DFT results

DFT-r2SCAN predicts that CuAu-I-type platinum manganese has a √⟨v_F²⟩ of 6.81 10⁵ m/s, an ω_p (E ∥ a) of 2.64 eV, a ħω_p,b of 2.64 eV and a plasma frequency ω_p along c of 2.60 eV.

the Boltzmann equation for a metal (r²SCAN, scaled by Ziman's formula, with PBEsol's spin-orbit correction) gives orthorhombic KPtAg (space group No. 74) an electrical resistivity due to phonon scattering at 77 K in the Ziman approximation, using r2SCAN with any correction for spin-orbit interaction of 9.74 μΩ·cm.

r²SCAN, of the electrons alone, at long wavelengths gives Ag3BO3 (space group R-3c) an optical anisotropy Δn of 0.152 and a refr. index of 2.236.

When PbZr0.5Ti0.5O3 (alloy) is measured, the shear modulus is 30 GPa (ceramic, sample possibly porous). DFT-r2SCAN gives tetragonal Pb2ZrTiO6 (PZT 50/50) (space group No. 99) a shear modulus G of 47 GPa and a Young's modulus of 123 GPa.

r²SCAN+rVV10 gives hexagonal V5GaC2 (space group No. 194) a ΔE_f of -0.5 eV/atom.

DFT-r2SCAN predicts that the (110) face of orthorhombic TaZnAl (space group No. 38) has an E_surf of 2.2 J m⁻².

DFT-r2SCAN gives monoclinic Mg3SeS2 (space group No. 9) a TD-DFT optical penetration depth δ_p at λ = 30.4 nm of 438.8 nm, a TD-DFT optical penetration depth δ_p at λ = 58.4 nm of 31.1 nm, a TD-DFT reflectivity R at λ = 30.4 nm of 0.08 % and a TD-DFT reflectivity R at λ = 58.4 nm of 3.2 %.

DFT-r2SCAN predicts that hexagonal SrPtCd4 (space group No. 187) has a magnetic moment of 0.0 μB/atom.